DFT results

BaCuBiTe3 in P-1, Sb on the Bi site, on 1 of 6 sublattice sites | r²SCAN | a-axis length: 4.454 angstrom | unit-cell parameter b: 9.620 angstrom | cell length c: 9.774 angstrom | doped-site bond distance d_avg, averaged over the 6 nearest neighbours: 3.077 angstrom | change in average atomic volume: -0.497 %
TaCr2 in Fd-3m, Li on the Cr site, x_Li = 6.25% | r²SCAN | a-axis length: 6.889 angstrom | doped-site bond distance d_avg, averaged over the 6 nearest neighbours: 2.469 angstrom | change in average atomic volume: -0.224 %
TaP in I4_1md, Nb on the Ta site, x_Nb = 5.56% | r²SCAN | a-axis length: 3.320 angstrom | cell length c: 11.45 angstrom | doped-site bond distance d_avg, averaged over the 6 nearest neighbours: 2.535 angstrom | change in average atomic volume: 0.138 %
Cu2ZnGeTe4 in I-42m, Hg on the Cu site, on 1 of 8 sublattice sites | r²SCAN | a-axis length: 6.095 angstrom | cell length c: 12.06 angstrom | doped-site bond distance d_avg, averaged over the 4 nearest neighbours: 2.799 angstrom | change in average atomic volume: 2.895 %
MgSc2Ni in P4/mmm, Ag on the Mg site, on 1 of 8 sublattice sites | r²SCAN | a-axis length: 3.201 angstrom | cell length c: 7.522 angstrom | doped-site bond distance d_avg, averaged over the 12 nearest neighbours: 3.163 angstrom | change in average atomic volume: -2.250 %
skippenite (Bi2Se2Te) in R-3m, Ta on the Bi site, on 1 of 14 sublattice sites | r²SCAN+rVV10 | a-axis length: 4.252 angstrom | cell length c: 29.29 angstrom | doped-site bond distance d_avg, averaged over the 6 nearest neighbours: 2.735 angstrom | change in average atomic volume: -0.995 %
alpha-PbO2-type MgF2 | HSE06 | a-axis length: 4.600 angstrom | unit-cell parameter b: 5.566 angstrom | cell length c: 5.056 angstrom | crystallographic density Dx: 3.196 g/cm3 | mean nearest-neighbor separation: 1.970 angstrom | minimum distance between any two atoms: 1.970 angstrom; vs observed: MgF2 (sellaite, P42/mnm): density = 3.148 g/cm³ (artificial material)
PNO in P32 | HSE06 | a-axis length: 4.740 angstrom | cell length c: 5.236 angstrom